Calculated properties

When rhombohedral Pd3Au2Sn2 (R-3m) is calculated with r2SCAN meta-GGA, the occupation n_4d per Pd atom is 9.4, the mean energy of the filled palladium 4d states measured from the Fermi level is -3.22 eV, the occupation n_5d per Au atom is 9.7, the mean energy of the filled gold 5d states measured from the Fermi level is -4.40 eV, the occupation n_5s per Sn atom is 1.4 and the mean energy of the filled tin 5s states measured from the Fermi level is -7.94 eV. We ran r2SCAN meta-GGA on tetragonal MgNb2Rh3 (P4/mmm) and found that its (ρλ)_max (worst transport axis) is 11.2 ×10⁻¹⁶ Ω m². We ran HSE06 hybrid DFT on rhombohedral TlFe(SeO4)2 (R-3) and found that its theoretical energy gap is 3.26 eV. When tetragonal Ta4MoCr (P4/mmm) is calculated with r2SCAN meta-GGA, the total magnetic moment per atom is 0.00 μB per atom. We ran r2SCAN meta-GGA on orthorhombic ordered Sr0.5Ca1.5Pt (Pmc21) and found that its formation energy per atom is -0.79 eV atom⁻¹. We ran r2SCAN+SOC on monoclinic Cs2SrThO4 (P2/m) and found that its SOC-induced valence-band spin splitting is 0.00 meV, its valence-band spin-splitting coefficient α is 0.00 eV Å, its spin splitting of the conduction band is 0.00 meV and its conduction-band spin-splitting coefficient α is 0.00 eV Å. When monoclinic HfCoZn3 (P21/m) is calculated with r2SCAN meta-GGA, the total magnetic moment per atom is 0.00 μB per atom. We ran r2SCAN shifted to the HSE06 gap on Sr3CaSn4O12 (Pm) and found that its static refractive index n(0) is 1.93, its electronic dielectric constant is 3.71, its index of refraction n for 589 nm light is 1.96, its optical anisotropy Δn in the long-wavelength limit is 0.009, its birefringence at 589 nm is 0.010 and its Abbe no. is 33. We ran r2SCAN meta-GGA on orthorhombic Zr3NiO (Cmcm) and found that its unscreened intraband plasma energy is 3.29 eV, its smallest principal value of unscreened ħω_p is 2.92 eV, its lowest bulk plasmon energy is 15.37 eV, its localised surface plasmon Q factor (−ε_1/ε_2) for 633 nm light is 0.08, its total solar absorptance of an opaque surface is 44 % and its daylight transmittance of a 10 nm film is 25 %. When tetragonal YZr4Ru5 (P4/mmm) is calculated with r2SCAN meta-GGA, the CIELAB lightness L* is 75, the CIELAB a* is 4, the CIELAB b* (+ yellow, − blue) is 2 and the CIELAB chroma C* is 5. When monoclinic RbHSO4 (rubidium hydrogen sulfate) (P21/c) is calculated with r2SCAN meta-GGA, the electron DOS effective mass is 0.52 m_e, the effective density of states in the conduction band at 300 K is 9.4e+18 cm⁻³, the energy separation between the two lowest conduction bands is 1.96 eV, the hole mass is 32 m_e, the m_dh* is 26 m_e and the valence band effective density of states N_v at 300 K is 3.3e+21 cm⁻³. We ran r2SCAN meta-GGA on orthorhombic Ti5TaCo6 (Immm) and found that its Curie temperature (Tc) is 524 K, its mean-field critical temperature is 665 K, its T_CW is 656 K and its bandwidth of the spin-wave dispersion is 553 meV. When tetragonal BaAg3Ge (I4mm) is calculated with r2SCAN meta-GGA, the atomic volume is 23.9 Å³/atom. When HfZr2Au (P4mm) is calculated with r2SCAN meta-GGA, the hafnium electric field gradient (V_zz) is 7.83 ×10²¹ V/m², the EFG asymmetry parameter η at the Hf site is 0.00, the absolute value of eQV_zz/h at the hafnium nucleus is 638 MHz and the highest ν_NQR(Hf) is 137 MHz. When rhombohedral BaCa2Ag2Sn2 (R-3m) is calculated with HSE06 hybrid DFT, the theoretical energy gap is 0.00 eV. We ran r2SCAN meta-GGA on orthorhombic Sc5Sb2As (Pnma) and found that its antimony electric field gradient (V_zz) is -5.17 ×10²¹ V/m², its EFG asymmetry parameter η at the Sb site is 0.77, its absolute value of eQV_zz/h at the antimony nucleus is 67.8 MHz, its highest ν_NQR(Sb) is 18.6 MHz, its arsenic electric field gradient (V_zz) is 4.54 ×10²¹ V/m² and its EFG asymmetry parameter η at the As site is 0.17.